First-principles data

Calculations on a regular Si-Si bond plus Cl near the nitrided-SiO₂-on-Si(001) interface (1.2 Å from interface 1 on the Si side) with TASK (remark: one site in one model; shallow levels aren't counted) yield a preferred charge state for a Fermi level at the Si valence-band edge of 1 e and a q at E_F = E_CBM of Si of -1 e.

Calculations on a Si vacancy with added 2 H near the interface of HfO2/SiO2 on Si(001) (interface 1 (SiO₂ on the upper Si(001) face), 3.0 Å into the Si) with TASK (remark: one site in one model; shallow levels aren't counted) yield a preferred charge state for a Fermi level at the Si valence-band edge of 0.00 e and a q at E_F = E_CBM of Si of -1 e.